ordered ZnS₀.₅Te₀.₅ (R3m), substitutional As on the S site (As(S)) (site 1 of 2), 1 in 8 by DFT-r2SCAN => lattice parameter a 4.054 Å, unit-cell parameter c 40.42 Å, mean dopant–neighbour distance over the 4 closest atoms 2.388 Å, per-atom volume change ΔV/V0 0.162 %
Co₂Pt (I4/mmm) by DFT-PBEsol => lattice parameter a 2.631 Å, unit-cell parameter c 10.52 Å
YAuAgIn (F4̄3m) by DFT-r2SCAN => lattice parameter a 6.943 Å, crystal density 10.09 g/cm^3, mean nearest-neighbour distance 3.006 Å, closest atom–atom distance 3.006 Å
IrIn₂BiO₈ (Cmmm) by DFT-HSE06 (remark: not the ground state) => lattice parameter a 6.703 Å, unit-cell edge length b 6.909 Å, unit-cell parameter c 6.486 Å, crystal density 8.389 g/cm^3, mean nearest-neighbour distance 1.996 Å, closest atom–atom distance 1.904 Å
GeO2 (Ima2) by DFT-HSE06 => lattice parameter a 10.84 Å, unit-cell edge length b 8.474 Å, unit-cell parameter c 5.168 Å
MgYAuAg, (110) film, about 7 Å thick by DFT-PBEsol => lattice parameter a 4.850 Å, unit-cell edge length b 6.859 Å, mean nearest-neighbour distance 2.872 Å, thickness between the outermost atoms 4.964 Å
MgScAg₂F₇ (Imm2), substitutional Cl on the F site (Cl(F)) (site 1 of 6), 1 in 28 by DFT-HSE06 => lattice parameter a 7.719 Å, unit-cell edge length b 10.49 Å, unit-cell parameter c 7.858 Å, mean dopant–neighbour distance over the 2 closest atoms 2.624 Å, per-atom volume change ΔV/V0 2.128 %
Y₈PTe₄Se₃ (R3̄m) by DFT-r2SCAN => lattice parameter a 8.352 Å, unit-cell parameter c 21.05 Å
B-ditantalum pentoxide, substitutional Mo on the Ta site (Mo(Ta)), 12.5% Mo by DFT-r2SCAN => lattice parameter a 12.83 Å, unit-cell edge length b 4.885 Å, unit-cell parameter c 5.526 Å, mean dopant–neighbour distance over the 6 closest atoms 1.990 Å, per-atom volume change ΔV/V0 -0.325 %
B11 TiAu (P4/nmm), Ni substituting for Ti, 1 in 16 by DFT-r2SCAN => lattice parameter a 3.320 Å, unit-cell parameter c 6.058 Å, mean dopant–neighbour distance over the 14 closest atoms 2.965 Å, per-atom volume change ΔV/V0 -0.786 %
MoPt₇ (I4/mmm) by DFT-r2SCAN => lattice parameter a 3.933 Å, unit-cell parameter c 15.79 Å
Fe₆AlGe (P4/mmm), substitutional Si on the Ge site (Si(Ge)), 1 in 4 by DFT-r2SCAN => lattice parameter a 3.638 Å, unit-cell parameter c 7.292 Å, mean dopant–neighbour distance over the 12 closest atoms 2.551 Å, per-atom volume change ΔV/V0 -0.729 %